DFT results

InSb2Se, neutral Se-on-In antisite in a sheet, 36-atom cell, from the pure elements | PET-OMAD-S (machine-learned potential) | formation energy E_f: 1.7 eV